DFT results

monoclinic Ti2Co2SiGe in Pm, Pm chemical order, 42% hetero-pairs
functional: r2SCAN+rVV10
remark: doubtful: it includes the strain energy of another functional's geometry
ΔE relative to the Pmc21 ordered structure (25% unlike pairs): 0.034 meV atom⁻¹